1. amorphous indium zinc oxide with an atomic In:Zn ratio of 2:1, In atom (bonded to 5 O; 3.78 Å from the defect) at an O vacancy (charge +2; the missing O was bonded to 1 In and 3 Zn; nearest metals Zn at 1.8 Å, Zn at 2.0 Å, In at 2.7 Å, Zn at 2.7 Å and In at 3.3 Å): HSE06 on r²SCAN geometries (remark: such values missed their lab check, which had only other elements; a learned potential made the glass) quadrupole coupling C_Q of ¹¹⁵In -323 MHz
2. amorphous indium gallium oxide with an atomic In:Ga ratio of 2:1, In atom (bonded to 6 O; 3.16 Å from the defect) at an O vacancy holding one H (charge +1; as H on metal; the missing O was bonded to 2 In and 1 Ga; nearest metals Ga at 1.9 Å, In at 2.3 Å, In at 2.6 Å, In at 3.2 Å and In at 3.4 Å): r2SCAN meta-GGA (remark: such values missed their lab check, which had only other elements; a learned potential made the glass) quadrupole coupling C_Q of ¹¹⁵In 303 MHz, field-gradient asymmetry η 0.27
3. amorphous In-Zn oxide (In:Zn = 5:1), In atom (bonded to 5 O and 1 H; to 5 O without the defect; 2.33 Å from the defect) at interstitial H (charge -1; as H on metal; nearest metals In at 1.9 Å, In at 1.9 Å, In at 2.3 Å, In at 3.0 Å and Zn at 3.6 Å): r2SCAN meta-GGA (remark: such values missed their lab check, which had only other elements; a learned potential made the glass; usually not the lowest form at this charge) quadrupole coupling C_Q of ¹¹⁵In -316 MHz, field-gradient asymmetry η 0.45